Simulation summary

With DFT-r2SCAN, we obtain for Ti$_4$CNH$_2$ (R$\bar{3}$m) a magnetic moment per atom of 0.0 Bohr magnetons per atom.
With DFT-HSE06, we obtain for Ba$_2$Br$_2$O (Ibam) a calculated direct band gap of 4.68 eV.
With r2SCAN, of the electrons alone, we obtain for CaCl$_6$Ra$_2$ (P$\bar{6}$2m) a birefringence magnitude of 0.023 and a RI of 1.782.
Calculations on BaGaOSb (Pmn2$_1$) with DFT-HSE06 yield a calculated direct band gap of 1.57 eV and a calculated fundamental gap including spin–orbit effects of 1.38 eV.
With DFT-HSE06, we obtain for O$_9$Si$_4$Tl$_2$ (P6$_3$/m) a calculated band gap of 4.4 eV.
Calculations on Hf$_3$O$_9$Ra$_2$Sr (Fmmm) with DFT-r2SCAN yield a ρ of 9.22 g/cm³, an energy relative to competing phases of 13 meV atom⁻¹ and a cohesive energy of 6.88 eV per atom.
Calculations on LaY2Ag3 (P-3m1) with DFT-r2SCAN yield a volume per atom of 25 Å³ per atom.
With r2SCAN+rVV10, we obtain for Cs$_2$SiTe$_4$Zn (C2) a magnetic moment per atom of 0.0 Bohr magnetons per atom.
With an independent-particle absorption spectrum (r2SCAN, shifted to HSE06's gap), we obtain for F$_5$HLiP (P1) (gap: HSE06, wavelength: 157, thickness: 500) a calculated absorption onset relative to the band gap of 0.01 eV, a refractive index n (λ = 157 nm) of 1.49 and a Δn at 157 nm of 0.017.
Calculations on LiO$_8$TbW$_2$ (P2) with DFT-r2SCAN yield an electronic part of the relative permittivity (ε$_{el}$) of 4.10, a minimum optical phonon frequency at q = 0 of 54 1/cm, a maximum phonon frequency ω$_{max}$ at Γ (with NAC) of 932 1/cm and a mean polar phonon frequency of 76 1/cm.
Calculations on PdS$_4$Se$_2$Zr$_2$ (C2/m) with r2SCAN+rVV10 yield a ρ of 4.88 g/cm³, an energy relative to competing phases of 203 meV atom⁻¹, a cohesive energy of 4.89 eV per atom and a DOS at E$_F$ of 0.37 per eV per atom.
With DFT-HSE06, we obtain for Rb2Ga2As2O7 (P-3m1) a calculated direct band gap of 5.59 eV.